Simulation summary

amorphous Si0.817N0.183:H (40 at.% H, 1.806 g/cm3) by r²SCAN+rVV10 (remark: a learned potential made the glass) → Born effective charge averaged over H atoms -0.41 e, Born effective charge averaged over N atoms -2.55 e, Born effective charge averaged over Si atoms 0.91 e
amorphous BiBaOx (Bi:Ba = 64:36) by r²SCAN+rVV10 (remark: a learned potential made the glass) → Born effective charge averaged over Ba atoms 2.79 e, Born effective charge averaged over Bi atoms 3.34 e, Born effective charge averaged over O atoms -2.37 e
amorphous Si79Al12Zr9 oxynitride with 66% N by r²SCAN+rVV10 (remark: a learned potential made the glass) → Born effective charge averaged over Al atoms 2.79 e, Born effective charge averaged over N atoms -2.41 e, Born effective charge averaged over O atoms -2.06 e, Born effective charge averaged over Si atoms 3.29 e, Born effective charge averaged over Zr atoms 4.39 e
amorphous AlSiHfTaOx (Al:Si:Hf:Ta = 43:21:18:18) by r²SCAN+rVV10 (remark: a learned potential made the glass) → Born effective charge averaged over Al atoms 2.96 e, Born effective charge averaged over Hf atoms 4.69 e, Born effective charge averaged over O atoms -2.00 e, Born effective charge averaged over Si atoms 3.40 e, Born effective charge averaged over Ta atoms 5.08 e
amorphous Si–Te–Se (32 at.% Si, 63 at.% Te and 5 at.% Se) by r²SCAN+rVV10 (remark: a learned potential made the glass) → Born effective charge averaged over Se atoms -1.52 e, Born effective charge averaged over Si atoms 1.81 e, Born effective charge averaged over Te atoms -0.81 e
amorphous Hf69Sc16Ti15 oxide by r²SCAN+rVV10 (remark: a learned potential made the glass) → Born effective charge averaged over Hf atoms 5.04 e, Born effective charge averaged over O atoms -2.50 e, Born effective charge averaged over Sc atoms 3.86 e, Born effective charge averaged over Ti atoms 4.67 e
amorphous TaYTiOx (Ta:Y:Ti = 59:35:6) by r²SCAN+rVV10 (remark: a learned potential made the glass) → Born effective charge averaged over O atoms -2.42 e, Born effective charge averaged over Ta atoms 5.78 e, Born effective charge averaged over Ti atoms 4.57 e, Born effective charge averaged over Y atoms 4.10 e
amorphous Si-Al-O-N (cation ratio Si:Al = 85:15, N/(N+O) = 0.52) by r²SCAN+rVV10 (remark: a learned potential made the glass) → Born effective charge averaged over Al atoms 2.85 e, Born effective charge averaged over N atoms -2.27 e, Born effective charge averaged over O atoms -1.91 e, Born effective charge averaged over Si atoms 3.26 e
amorphous SiBZrOx (Si:B:Zr = 70:25:5) by r²SCAN+rVV10 (remark: a learned potential made the glass) → Born effective charge averaged over B atoms 2.21 e, Born effective charge averaged over O atoms -1.61 e, Born effective charge averaged over Si atoms 3.26 e, Born effective charge averaged over Zr atoms 4.16 e
amorphous titanium hafnium oxide (Ti0.85Hf0.15O2) by r²SCAN+rVV10 (remark: a learned potential made the glass) → Born effective charge averaged over Hf atoms 5.46 e, Born effective charge averaged over O atoms -2.64 e, Born effective charge averaged over Ti atoms 5.25 e
amorphous YZrHfTaOx (Y:Zr:Hf:Ta = 65:19:10:6) by r²SCAN+rVV10 (remark: a learned potential made the glass) → Born effective charge averaged over Hf atoms 4.76 e, Born effective charge averaged over O atoms -2.48 e, Born effective charge averaged over Ta atoms 5.56 e, Born effective charge averaged over Y atoms 3.81 e, Born effective charge averaged over Zr atoms 4.92 e
amorphous SiMgOx (Si:Mg = 65:35) by r²SCAN+rVV10 (remark: a learned potential made the glass) → Born effective charge averaged over Mg atoms 2.02 e, Born effective charge averaged over O atoms -1.66 e, Born effective charge averaged over Si atoms 3.12 e
amorphous Si-Ca-O-N (cation ratio Si:Ca = 94:6, N/(N+O) = 0.27) by r²SCAN+rVV10 (remark: a learned potential made the glass; the cells have voids) → Born effective charge averaged over Ca atoms 2.36 e, Born effective charge averaged over N atoms -2.05 e, Born effective charge averaged over O atoms -1.72 e, Born effective charge averaged over Si atoms 3.12 e
amorphous La36Ge9Te55 oxide by r²SCAN+rVV10 (remark: a learned potential made the glass) → Born effective charge averaged over Ge atoms 3.46 e, Born effective charge averaged over La atoms 4.30 e, Born effective charge averaged over O atoms -2.12 e, Born effective charge averaged over Te atoms 3.65 e
amorphous SiAlPOx (Si:Al:P = 68:18:14) by r²SCAN+rVV10 (remark: a learned potential made the glass) → Born effective charge averaged over Al atoms 2.73 e, Born effective charge averaged over O atoms -1.59 e, Born effective charge averaged over P atoms 3.46 e, Born effective charge averaged over Si atoms 3.18 e
amorphous In-Sn-O (cation ratio In:Sn = 58:42) by r²SCAN+rVV10 (remark: a learned potential made the glass) → Born effective charge averaged over In atoms 3.32 e, Born effective charge averaged over O atoms -2.12 e, Born effective charge averaged over Sn atoms 4.03 e